Crystal	Symmetry	Functional	Remark	Total magnetic moment per atom [μB per atom]
BaCuLuS3	Cmcm, No. 63	DFT (r2SCAN)	-	0.00
Fe4Si4Th	I4/mmm, No. 139	DFT (r2SCAN)	-	0.00
As2Cs3V	C2/c, No. 15	r²SCAN+rVV10	-	0.33
Li3La3Bi4	I-43d	r²SCAN+rVV10	-	0.00
AuIn2Na	Cmcm, No. 63	DFT (r2SCAN)	-	0.00
AsLi3Se3	R3c, No. 161	DFT (r2SCAN)	-	0.00
Na2Sr(OH)2S·6H2O	Pm, No. 6	r²SCAN+rVV10	-	0.00
GeP2Sr	I-4m2, No. 119	DFT (r2SCAN)	-	0.00
F6InKRb2	C2/c, No. 15	DFT (r2SCAN)	-	0.00
Cl6ReV	Pnnm, No. 58	PBE+U	-	0.00
RbBeF3	Pm-3m	DFT (r2SCAN)	-	0.00
SrCuAs	P63/mmc	DFT (r2SCAN)	-	0.00
Ca2CrF6	Pmma	r²SCAN+U	-	0.00
GeH3K	R3m, No. 160	DFT (r2SCAN)	-	0.00
PdS2	P-3m1, No. 164	vdW-DF-cx	-	0.00
CuPbPd	Cmcm, No. 63	DFT (r2SCAN)	-	0.00
Mg5Mn4Ni3O7	P4/mmm, No. 123	DFT (r2SCAN)	the magnetic order is undecided	1.03
KNaSe	P4/nmm	r²SCAN+rVV10	-	0.00
La2LiNbO6	R-3, No. 148	DFT (r2SCAN)	-	0.00
H4NaTa	P4/mmm, No. 123	DFT (r2SCAN)	-	0.00
AlH4Li	Cc, No. 9	DFT (r2SCAN)	-	0.00
BaCoF6Rb	F-43m, No. 216	r²SCAN+U	-	0.00
CoGaPt2	I4/mmm, No. 139	DFT (r2SCAN)	-	0.55
LiRhTiO4	Pmc21	DFT (LDA)	-	0.00